DFT results

Task: estimate the OFR2 result for Ta2Al3 (space group Cmcm) (at 5 GPa).
Answer: electronic density of states near the Fermi level (within about 0.2 eV) 0.566 states/eV per atom

Task: estimate the LDA result for Cu3AsS3Se (space group Cm, #8) (under biaxial strain of -2.25% in the (010) plane).
Answer: electronic density of states near the Fermi level (within about 0.2 eV) 0.151 states/eV per atom

Task: estimate the SOGGA result for Sr2Pd4As3Sb (space group P-4m2).
Answer: electronic density of states near the Fermi level (within about 0.2 eV) 0.494 states/eV per atom

Task: estimate the PBEsol result for TaPd6Zn (space group P4/mmm, #123) (under 3 GPa pressure).
Answer: electronic density of states near the Fermi level (within about 0.2 eV) 0.422 states/eV per atom